Calculated properties

## rhombohedral CSi3 (R3m), (11-20)-oriented surface, 6.6 Å slab
PBEsol results
γ_surf: 1.13 J m-2